According to r²SCAN+rVV10, an unsupported (110) nanosheet comprising 8 cationic layers of t-HfO2 (P42/nmc) (Miller indices refer to a 3.6 × 3.6 × 5.2 Å cell, 2 O per 26 Å² cell on each surface replaced by 2 F each) (remark: not checked against measurements; it may have no barrier to the lower form; only metastable; the k-mesh can miss a band edge) has an EA (bulk band edge, higher-vacuum-level surface) of 3.02 eV and a χ (bulk CBM, lower-E_vac side) of 2.99 eV.

According to HSE06 on r²SCAN+rVV10 geometries, a polar o-phase (Pca21) ZrO2 (110) film with 5 layers of metal ions and vacuum on both sides (polar axis along c, clean surfaces) (remark: not checked against measurements; the k-mesh can miss a band edge) has an EA (bulk band edge, higher-vacuum-level surface) of 1.41 eV and a χ (bulk CBM, lower-E_vac side) of 1.28 eV.

According to r²SCAN+rVV10, a polar o-phase (Pca21) Hf0.5Zr0.5O2 (100) film with 6 layers of metal ions and vacuum on both sides (polar axis: c, ordering: alternate Hf/Zr planes, surface substitution: O → NH, count on each face: 1 per 26 Å² cell) (remark: not checked against measurements; sensitive to the arrangement of H; the k-mesh can miss a band edge) has an electron affinity of the P+ face measured from the bulk E_C of 2.24 eV and an electron affinity of the P− face measured from the bulk E_C of 2.45 eV.

At the HSE06 on r²SCAN+rVV10 geometries level, the 5-cation-layer free-standing (001) slab of α-PbO2-structured TiO2 (Pbcn) (pristine surface, indexed using lattice parameters 4.5, 5.5 and 4.9 Å) (remark: not checked against measurements; the k-mesh can miss a band edge) shows an electron affinity (EA) based on the bulk conduction band edge, averaged over the top and bottom surfaces of 3.83 eV.

According to one-shot HSE06 on r²SCAN+rVV10 orbitals and geometries, the 10-cation-layer free-standing (0001) slab of hexagonal wurtzite GaN (P63mc) (3 each of F⁻ and H⁺ adsorbed on the positive and negative surfaces, respectively, per 2×2 cell of 35 Å²) (remark: not checked against measurements; sensitive to the arrangement of H; the k-mesh can miss a band edge) has an electron affinity of the P+ face measured from the bulk E_C of 5.21 eV and an electron affinity of the P− face measured from the bulk E_C of 1.48 eV.

According to HSE06 on r²SCAN+rVV10 geometries, a freestanding (100) film of cubic-phase CeO2 (fluorite, space group Fm-3m) with a thickness of 6 cation layers (adsorbate density 1 H2O/29 Å² on each face) (remark: not checked against measurements; sensitive to the arrangement of H; the k-mesh can miss a band edge) has an electron affinity (EA) based on the bulk conduction band edge, averaged over the top and bottom surfaces of 3.90 eV.

According to one-shot HSE06 on r²SCAN+rVV10 orbitals and geometries, an unsupported (01-12) slab of corundum-type α-Al2O3 (space group R-3c) containing 8 cation layers (1 adsorbed NH3 per face per 24 Å² surface unit cell, indices based on a 4.8 × 4.8 × 13.0 Å unit cell) (remark: not checked against measurements; the lowest empty level may be a vacuum state; sensitive to the arrangement of H; the k-mesh can miss a band edge) has an electron affinity averaged over both surfaces of 0.62 eV and a theoretical band gap (counting any surface states) of 4.51 eV.